Simulation summary

CaTiO₃ in the perovskite structure with 1 Nb and 1 N substituting for Ti and O, respectively, per 8 f.u., most stable configuration found, fully relaxed, P1 symmetry, pseudocubic a ≤ b ≤ c; PBEsol on r2SCAN+rVV10 geometries (remark: not checked against measurements); mean Born effective charge of N along a -2.03 e; mean Born effective charge of N along b -2.05 e; mean Born effective charge of N along c -6.45 e